Calculated properties

CuNiF7 [P-1], compare: mixture; PBEsol against the same mixture relaxed again; E(compound) − E(competing-phase mixture) in PBEsol: 9 meV atom⁻¹
BeNiHfS4 [P3m1]; r2SCAN+rVV10; total magnetic moment per atom: 0.00 μB per atom
Sc<sub>3</sub>LaSi<sub>3</sub> [P2<sub>1</sub>/c]; r2SCAN (remark: the magnetic order is undecided); total magnetic moment per atom: 0.08 μB per atom
V<sub>2</sub>MgCaO<sub>4</sub> [R-3m]; r2SCAN+U; bulk modulus B: 159 GPa